According to r2SCAN meta-GGA, Ba₂Cd(BO₃)₂ [C2/m, no. 12] has a principal EFG component Vzz at the B site of 2.63 ×10²¹ V/m², an EFG asymmetry parameter η at the B site of 0.07, an absolute value of the nuclear quadrupole coupling constant of boron of 2.58 MHz and a B NQR frequency ν_NQR (highest line) of 1.29 MHz. At the HSE06 hybrid DFT level, C₁₃H₁₄F₂N₆O₂ [P1̄, no. 2] shows a theoretical min. direct gap of 5.36 eV and a theoretical fundamental gap including spin–orbit effects of 5.34 eV. According to r2SCAN meta-GGA, Gd₃Pt [Pnma, no. 62] has a product of resistivity and electron mean free path along the least favourable axis of 43.7 ×10⁻¹⁶ Ω m² and a spin polarisation of the current of -16 %. At the r2SCAN meta-GGA level, LaNi₃Zn₂ [P6/mmm, no. 191] shows a mean Bader basin volume V_Bader of La of 20.7 Å^3, a mean Bader basin volume V_Bader of Ni of 14.8 Å^3 and a mean Bader basin volume V_Bader of Zn of 13.2 Å^3. At the GW (G0W0@r2SCAN) level, monoclinic WO3 [P21/c] shows a theoretical Eg of 3.12 eV. In the lab, WO3 (P21/c) shows a band gap of 2.8 eV (monoclinic). At the GW (G0W0@r2SCAN) level, Li2SrSiO4 [P3121] shows a theoretical Eg of 7.83 eV. At the r2SCAN meta-GGA level, Ca3Pd3Ga2 [Cmcm] shows a spectral width of the hyperbolic regime of 0.00 eV and a mean imaginary dielectric constant ε₂ due to interband transitions at wavelengths of 800 to 2500 nm of 43. According to r2SCAN meta-GGA, Ti₂V₄Zn₃N₃ [C2/c, no. 15] has a V–N nearest-neighbor distance of 1.94 Å, a Ti–N nearest-neighbor distance of 2.10 Å and a nearest-neighbour spacing d(Zn–Zn) of 2.57 Å. At the r2SCAN+rVV10 level, C₁₂H₁₅NO₄ [P1̄, no. 2] shows a cell volume per atom of 8.4 A^3/atom. According to r2SCAN+U, Rb4KNp3O12 [I4/mmm] has a magnetic moment per atom of 0.00 μB per atom. According to r2SCAN meta-GGA, SrYMg₂ [P4/mmm, no. 123] has an imaginary part of the interband dielectric function at 0.5 eV of 53, an imaginary part of the interband dielectric function at 0.75 eV of 29, an imaginary part of the interband dielectric function at 1 eV of 18, an imaginary part of the interband dielectric function at 1.25 eV of 17, an imaginary part of the interband dielectric function at 1.5 eV of 16 and an imaginary part of the interband dielectric function at 2 eV of 11. According to r2SCAN meta-GGA, La₂MgRh₄Bi₃ [P4̄m2, no. 115] has an unscreened Drude ħω_p of 2.87 eV, a lowest principal unscreened plasma frequency of 2.40 eV, a lowest plasmon frequency of 11.60 eV, a percentage of solar radiation absorbed by an opaque slab of 47 %, a light transmittance τv of a 10 nm layer of 27 % and a spectral width of the hyperbolic regime of 0.00 eV.